Simulation summary

compound & symmetry & case & method & remark & result \\
\hline
formation of solid ZrSi2 from gaseous Zr(N(CH3)2)4 and 2 SiH3CH3 with 4 CH3NCH2, 4 H2 and 2 CH4 as gaseous by-products & - & - & optB88-vdW//rev-vdW-DF2 & this method missed its lab check, putting depositions too far uphill & E_elec(products) − E_elec(reactants) 4.06 eV; Gibbs free energy of reaction at 200 °C and 1 bar partial pressure of each gas -0.74 eV; Gibbs free energy of reaction at 300 °C and 1 bar partial pressure of each gas -1.61 eV; Gibbs free energy of reaction at 400 °C and 1 bar partial pressure of each gas -2.48 eV \\
hexagonal vanadium(III) nitride (VN) & P-6m2 & vacancy-assisted Fe migration, V-site substitutional–vacancy pair, vacancy also on the V site & RPBE on r2SCAN geometries & - & Fe magnetic moment at the saddle point 2.31 μ_B \\
diamond-cubic Ge & Fd-3m & As on Ge's site next to interstitial O, at the measured lattice, charge +1, C1 symmetry & hybrid DFT (HSE06) & - & average distance between the defect O and its 2 neighbouring Ge atoms in a supercell of 64 lattice sites sampled at a single k-point 1.762 Å \\
clean (10-10) face of GaN & - & reaction N2H4(g) → NH2* + NH2* (dissociative adsorption; NH2 goes to the Ga atom and NH2 to the N atom) at two bonded surface atoms (bare Ga and bare N), lateral cell area of 1.32 nm² & transition-state theory on RPBE//r2SCAN+rVV10 & r2SCAN+rVV10 missed its lab check on barriers; its electronic state is in doubt & log10(rate/s⁻¹) per free site from the gas at 1 Torr, 700 °C -4.9; log10(rate/s⁻¹) per free site from the gas at 1 Torr, 900 °C -3.3; log10(rate/s⁻¹) per free site from the gas at 1 Torr, 1100 °C -2.2; log10(k/s⁻¹) from the adsorbed state at 700 °C 1.5; log10(k/s⁻¹) from the adsorbed state at 900 °C 4.0; log10(k/s⁻¹) from the adsorbed state at 1100 °C 5.8 \\